Computed values

## Pb$_{5}$S$_{4}$Te (R$\bar{3}$m), (11$\bar{2}$0) biaxial strain, ε = +1%
PBEsol results
softest optical mode frequency at q = 0 (negative if unstable): 25.98 1/cm

## AlB$_{2}$GaN$_{4}$ (Pm)
SevenNet-0 (machine-learned potential) results
softest optical mode frequency at q = 0 (negative if unstable): 189.2 1/cm